Computed values

Task: estimate the TM result for lautite (CuAsS) (space group Pnma).
Answer: near-Fermi-level density of states (DOS, window half-width ≈ 0.4 eV) 0.094 states/eV per atom

Q: What does r2SCAN meta-GGA give for a neutral Pb vacancy in rock-salt PbTe (space group Fm-3m) (32-atom cell)?
A: The mean outward relaxation of the nearest neighbours around the defect is 0.015 Å and the max. displacement of host atoms is 0.041 Å.

Q: What does PET-OMat-S (machine-learned potential) give for AuIn (space group Cmcm)?
A: The formation energy is -0.24 eV atom⁻¹.
As measured, AuIn (phase not stated) has a formation enthalpy of -10.8 kcal/mol (298.15 K).

Task: estimate the PET-OMat-S (machine-learned potential) result for La4Ag3Sn (space group I4/mmm).
Answer: compression modulus 48 GPa

Q: What does DD-RSH-CAM give for Zn4HfSnO8 (space group P2/m)?
A: The calculated largest energy gap near the Fermi level is 4.866 eV and the calculated energy of the lowest unoccupied state relative to the highest occupied state is 4.866 eV.

Task: estimate the DFT (PBEsol) result for Cd substituting for Sc in La2ScTaO7 (space group Imma) (1-in-4 replacement).
Answer: net spin magnetization integrated over the cell 1 Bohr magnetons and maximum atom-resolved spin moment 0.243 Bohr magnetons

Task: estimate the DFT (PBEsol) result for LaPS (space group Pnma).
Answer: calculated bandgap 0.27 eV

Q: What does r²SCAN+D3(BJ)-ATM give for In3Al4P2As5 (space group Cm)?
A: The formation energy is -0.51 eV atom⁻¹.

Q: What does r2SCAN meta-GGA give for Zn substituting for Mg in MgPt2Ga (space group I4/mmm) (1 in 8)?
A: The near-Fermi-level density of states (DOS, window half-width ≈ 0.4 eV) is 0.240 states/eV per atom.

Q: What does DFT (PBEsol) give for Te substituting for P in Ti2PBi (space group P6_3/mmc) (1-in-8 replacement)?
A: The near-Fermi-level density of states (DOS, window half-width ≈ 0.4 eV) is 0.507 states/eV per atom.

Q: What does HSE12s+SOC give for the (110) facet of WTiO4 (space group Pmc2_1) (film thickness 3.6 Å)?
A: The calculated bandgap is 1.37 eV.

Task: estimate the DFT (PBEsol) result for the (100) facet of ZrPd3 (space group I4/mmm) (film thickness 5.9 Å).
Answer: surface energy per unit area 2.20 J m⁻²

Task: estimate the HSEsol result for SnGeSi2Se8 (space group C2).
Answer: calculated largest energy gap near the Fermi level 2.596 eV and calculated energy of the lowest unoccupied state relative to the highest occupied state 2.596 eV

Q: What does r2SCAN meta-GGA give for CaMgHg2Zn3S7 (space group Cm)?
A: The average electron effective mass is 0.22 m_0.

Task: estimate the SevenNet-0 (machine-learned potential) result for HfMo2Ti2S5Se5 (space group Cm) (remark: doubtful: it includes the strain energy of another functional's geometry).
Answer: formation energy -1.02 eV atom⁻¹

Q: What does DFT (PBEsol) give for the (001) facet of CsO4Br (space group I4_1/amd) (film thickness 18.5 Å)?
A: The valence band maximum below the vacuum level is 7.31 eV.

Task: estimate the DFT-LDA result for neutral antisite P on the Ni sublattice (site 1 of 3) in Ca2Ni4ZnP3 (space group P-4m2) (30 atoms per supercell).
Answer: near-Fermi-level density of states (DOS, window half-width ≈ 0.4 eV) 0.465 states/eV per atom

Q: What does optB86b-vdW give for In substituting for Mg in MgHfNiZn (space group F-43m) (1-in-8 replacement)?
A: The near-Fermi-level density of states (DOS, window half-width ≈ 0.4 eV) is 0.491 states/eV per atom.

Q: What does N12-SX give for a (111) film of Cs2MnBr6 (about 12 Å thick (on the ordered crystal's own axes), with Tl for the outermost Cs)?
A: The calculated bandgap is 1.94 eV.

Q: What does OFR2 give for the neutral Sr self-interstitial in Sr2Cu6As5 (space group I4/mmm) (26 atoms per supercell)?
A: The near-Fermi-level density of states (DOS, window half-width ≈ 0.4 eV) is 0.232 states/eV per atom.

Task: estimate the r²SCAN+D3(BJ)-ATM+SOC result for Rb2H2Te (space group C2/c) (remark: doubtful).
Answer: reciprocal of the direction-averaged inverse hole effective mass 3.841 m_0

Q: What does HISS+SOC give for the (11-20) facet of MgCd2SSe2 (space group P3m1) (film thickness 9.7 Å)?
A: The calculated bandgap is 1.10 eV.

Q: What does r2SCAN meta-GGA give for the (0001) facet of Co2Ni3Cu (space group P-3m1) (film thickness 6.1 Å) (remark: doubtful)?
A: The spin polarization near E_F is -81.13 %.

Task: estimate the DFT-LDA result for the (11-20) facet of Np2NSb (space group R-3m) (film thickness 10.0 Å) (remark: doubtful: the result may have an error that comes from the set-up or the analysis).
Answer: maximum atom-resolved spin moment 3.006 Bohr magnetons